formula  space group  system  functional  remark  result
2H-MoSe2  No. 194  Al in an interstitial position (Al(i)), atoms exchanged with reservoirs of the pure elements  r2SCAN+rVV10 with HSE06 band edges  a lower state may be missing; not checked against measurements  E_form (EF at midgap) 1.67 eV; lowest-formation-energy charge state at midgap 1 e
monoclinic ordered In0.125Al0.875N  No. 8  Gd on the Al site (GdAl), ordered alloy, Wyckoff position 2a, coordinated by 4 N at an average distance of 1.91 Å, chemical potentials referenced to the elemental phases  rev-vdW-DF2 with HSE06 band edges  not converged with the cell's size; the guest's 4f shell is frozen; not checked against measurements  E_form (EF at midgap) 1.50 eV; lowest-formation-energy charge state at midgap 0.00 e
4H-SiC  No. 186  Gd on the C site (GdC), Wyckoff 2a site with 4 Si neighbours, mean distance 1.89 Å, chemical potentials set to the elemental phases  r2SCAN with HSE06 band edges  not converged with the cell's size; the guest's 4f shell is frozen; not checked against measurements  E_form (EF at midgap) 9.55 eV; lowest-formation-energy charge state at midgap 2 e
orthorhombic GeSe  -  In on the Ge site (InGe), atoms exchanged with reservoirs of the pure elements  r2SCAN+rVV10 with HSE06 band edges  not checked against measurements  E_form (EF at midgap) -0.39 eV; lowest-formation-energy charge state at midgap -1 e
zinc blende AlSb  -  Be on the Al site (BeAl), atoms exchanged with reservoirs of the pure elements  r2SCAN+rVV10 with HSE06 band edges  not checked against measurements  E_form (EF at midgap) 0.57 eV; lowest-formation-energy charge state at midgap -1 e
α-Si3N4  No. 159  Br on the N site (BrN), Wyckoff position 6c, 3-fold coordinated by Si, mean distance 1.73 Å, elemental reservoirs  HSE  not checked against measurements  E_form (EF at midgap) 7.61 eV; lowest-formation-energy charge state at midgap 0.00 e; formation energy in the +2 charge state with the Fermi level at the valence band maximum 1.65 eV; formation energy in the 0 charge state with the Fermi level at the valence band maximum 7.61 eV; formation energy in the -1 charge state with the Fermi level at the valence band maximum 11.28 eV; formation energy in the -2 charge state with the Fermi level at the valence band maximum 15.10 eV
zinc blende Ge0.5Si0.5  -  Mn on the Ge site (MnGe), atoms exchanged with reservoirs of the pure elements  HSE  a hybrid suits this metal reservoir poorly; not checked against measurements  E_form (EF at midgap) 1.66 eV; lowest-formation-energy charge state at midgap -1 e; formation energy in the 0 charge state with the Fermi level at the valence band maximum 1.75 eV; formation energy in the -1 charge state with the Fermi level at the valence band maximum 2.21 eV; formation energy in the -2 charge state with the Fermi level at the valence band maximum 3.07 eV
diamond-cubic Ge  -  Ba substitutional (BaGe), atoms exchanged with reservoirs of the pure elements  rev-vdW-DF2 with HSE06 band edges  an unsure finite-size correction; not converged with the cell's size; not checked against measurements  E_form (EF at midgap) 1.58 eV; lowest-formation-energy charge state at midgap -1 e
wurtzite AlN  P63mc  Se on N's site, with the pure elements as reservoirs  rev-vdW-DF2 with HSE06 band edges  not converged with the cell's size; not checked against measurements  E_form (EF at midgap) 4.11 eV; lowest-formation-energy charge state at midgap 1 e
rhombohedral ZnInGaO4  No. 160  Ce on the Zn site (CeZn), atoms exchanged with reservoirs of the pure elements  HSE  a hybrid suits this metal reservoir poorly; not checked against measurements  E_form (EF at midgap) -5.87 eV; lowest-formation-energy charge state at midgap 2 e; formation energy in the +2 charge state with the Fermi level at the valence band maximum -8.91 eV; formation energy in the +1 charge state with the Fermi level at the valence band maximum -6.70 eV
CuAu-ordered GaAlAs2  P-4m2  Ir on Al's site, an ordered alloy, with the pure elements as reservoirs  r2SCAN with HSE06 band edges  a lower state may be missing; not checked against measurements  E_form (EF at midgap) 2.92 eV; lowest-formation-energy charge state at midgap 0.00 e
o-HfO2  No. 29  P on the Hf site (PHf), atoms exchanged with reservoirs of the pure elements  rev-vdW-DF2 with HSE06 band edges  not checked against measurements  E_form (EF at midgap) 7.11 eV; lowest-formation-energy charge state at midgap -1 e
wurtzite CdS  P63mc  Li on Cd's site, with the pure elements as reservoirs  HSE  not checked against measurements  E_form (EF at midgap) -0.17 eV; lowest-formation-energy charge state at midgap -1 e; formation energy in the +1 charge state with the Fermi level at the valence band maximum 0.19 eV; formation energy in the -1 charge state with the Fermi level at the valence band maximum 0.95 eV
zinc blende ZnSe  No. 216  Sb on the Zn site (SbZn), atoms exchanged with reservoirs of the pure elements  rev-vdW-DF2 with HSE06 band edges  not checked against measurements  E_form (EF at midgap) 2.48 eV; lowest-formation-energy charge state at midgap 1 e
3C-GaP  -  Cu in an interstitial position (Cu(i)), atoms exchanged with reservoirs of the pure elements  HSE  a lower state may be missing; not checked against measurements  E_form (EF at midgap) 1.56 eV; lowest-formation-energy charge state at midgap 1 e; formation energy in the +1 charge state with the Fermi level at the valence band maximum 0.43 eV; formation energy in the 0 charge state with the Fermi level at the valence band maximum 2.54 eV
2H-WSe2  -  As on the Se site (AsSe), atoms exchanged with reservoirs of the pure elements  r2SCAN+rVV10 with HSE06 band edges  not checked against measurements  E_form (EF at midgap) 1.08 eV; lowest-formation-energy charge state at midgap -1 e
cubic CeO2  -  Ta in an interstitial position (Ta(i)), atoms exchanged with reservoirs of the pure elements  r2SCAN with HSE06 band edges  a lower state may be missing; an unsure finite-size correction; not checked against measurements  E_form (EF at midgap) -2.77 eV; lowest-formation-energy charge state at midgap 5 e
zinc blende InP  -  Y on the In site (YIn), atoms exchanged with reservoirs of the pure elements  rev-vdW-DF2 with HSE06 band edges  not checked against measurements  E_form (EF at midgap) -1.25 eV; lowest-formation-energy charge state at midgap 0.00 e
tetragonal ZrO2  -  Ca on the Zr site (CaZr), atoms exchanged with reservoirs of the pure elements  r2SCAN with HSE06 band edges  not checked against measurements  E_form (EF at midgap) 3.23 eV; lowest-formation-energy charge state at midgap -2 e
diamond cubic Si  -  Ca substitutional (CaSi), atoms exchanged with reservoirs of the pure elements  HSE  not converged with the cell's size; not checked against measurements  E_form (EF at midgap) 3.40 eV; lowest-formation-energy charge state at midgap 0.00 e; formation energy in the +1 charge state with the Fermi level at the valence band maximum 2.95 eV; formation energy in the 0 charge state with the Fermi level at the valence band maximum 3.40 eV; formation energy in the -1 charge state with the Fermi level at the valence band maximum 4.00 eV; formation energy in the -2 charge state with the Fermi level at the valence band maximum 4.92 eV
rhombohedral InSe  -  Si on the Se site (SiSe), Wyckoff 3a site with 3 In neighbours, mean distance 2.65 Å, chemical potentials set to the elemental phases  HSE  not checked against measurements  E_form (EF at midgap) 3.43 eV; lowest-formation-energy charge state at midgap -1 e; formation energy in the 0 charge state with the Fermi level at the valence band maximum 3.43 eV; formation energy in the -1 charge state with the Fermi level at the valence band maximum 4.01 eV
monoclinic As2Se3  No. 12  H on the Se site (HSe), 4i Wyckoff site, 3 As neighbours, mean distance 2.64 Å, chemical potentials set to the elemental phases  HSE  not checked against measurements  E_form (EF at midgap) 0.57 eV; lowest-formation-energy charge state at midgap 1 e; formation energy in the +1 charge state with the Fermi level at the valence band maximum 0.06 eV; formation energy in the -1 charge state with the Fermi level at the valence band maximum 1.18 eV
tetragonal ordered Ge0.25Si0.75  No. 115  Hf on the Ge site (HfGe), chemically ordered alloy, elemental reservoirs (Δμi = 0 for all species)  rev-vdW-DF2 with HSE06 band edges  not checked against measurements  E_form (EF at midgap) 2.50 eV; lowest-formation-energy charge state at midgap 0.00 e
Si2ON2  Cmc21  S on N's site, with the pure elements as reservoirs  r2SCAN with HSE06 band edges  not converged with the cell's size; not checked against measurements  E_form (EF at midgap) 3.78 eV; lowest-formation-energy charge state at midgap 1 e